Ag₂CuAsS₄ (I-4) by r2SCAN+rVV10 -> enthalpy of formation -0.18 eV per atom
Fe₃AlSi₂ (P6/mmm) by r²SCAN -> enthalpy of formation -0.21 eV per atom
Cd4BeTe5 (Imm2) by r2SCAN+rVV10 -> enthalpy of formation -0.48 eV per atom
Tm₂Cu₂Hg (P4/mbm) by r²SCAN -> enthalpy of formation -0.40 eV per atom
RbCd₄P₃ (R-3m) by r2SCANh -> enthalpy of formation -0.31 eV per atom
Y5SbTe4 (I4/mmm) by r2SCAN+rVV10 -> enthalpy of formation -1.54 eV per atom
SmAuGa (Pnma) by r²SCAN -> enthalpy of formation -0.89 eV per atom
Cs₂Cr₃Te₆ (C2/m) by r²SCAN -> enthalpy of formation -0.72 eV per atom
Ti₃GeO₈ (C222) by r2SCANh -> enthalpy of formation -2.95 eV per atom
KBa₄O₅ (I4/m) by r2SCAN+rVV10 -> enthalpy of formation -2.46 eV per atom
Sc6Al2N (Fm-3m) by PBEsol -> enthalpy of formation -0.74 eV per atom
PrHg₆ (P4/mmm) by r²SCAN -> enthalpy of formation -0.26 eV per atom
TlBiSe2 (R-3m) by r2SCAN+rVV10 -> enthalpy of formation -0.51 eV per atom
ordered MgGeAs₀.₅P₁.₅ (C2) by r²SCAN -> enthalpy of formation -0.39 eV per atom
BaWN₃ (C2/m) by r²SCAN -> enthalpy of formation -0.79 eV per atom
AgHg2GaSe2S2 (Cm) by r2SCAN+rVV10 -> enthalpy of formation -0.34 eV per atom
BaHgO2 (R-3m) by r2SCAN+rVV10 -> enthalpy of formation -1.80 eV per atom
calcium tungstate (CaWO₄) (I4₁/a) by r2SCAN+U -> enthalpy of formation -2.81 eV per atom [experiment: formation enthalpy = -392.5 kcal/mol (298 K)]
Y2GeTe4 (C2/m) by r2SCAN+rVV10 -> enthalpy of formation -1.15 eV per atom
Ba₂AuCd₅ (Cmcm) by r²SCAN -> enthalpy of formation -0.41 eV per atom
Pt₂NiGe (P4/mmm) by r²SCAN -> enthalpy of formation -0.27 eV per atom
Y₃GaO (Pnma) by r²SCAN -> enthalpy of formation -1.55 eV per atom
Ra₅Ga₆O₁₄ (Cmc2₁) by HSE06 -> enthalpy of formation -2.26 eV per atom
AuSi (Cmcm) by PBEsol -> enthalpy of formation -0.05 eV per atom
MgSc₂O₄ (Cmce) by HSE06 -> enthalpy of formation -3.22 eV per atom
rhombohedral bismuth (R-3m) by r2SCAN+rVV10 -> enthalpy of formation 0.00 eV per atom
olivine lithium manganese phosphate by r2SCAN+U -> enthalpy of formation -2.53 eV per atom
BiGa₂S₄ (P4/nnc) by r²SCAN -> enthalpy of formation -0.72 eV per atom
VSbO4 (Pnna) by r2SCAN+rVV10 -> enthalpy of formation -2.11 eV per atom
Zr₅Si₂Sb₂ (Cmce) by r²SCAN -> enthalpy of formation -0.93 eV per atom
Mn₂FeAl₃ (C2/m), treated as non-magnetic by r²SCAN -> enthalpy of formation 0.04 eV per atom
Co₂CuSi₄ (R-3m) by r²SCAN -> enthalpy of formation -0.14 eV per atom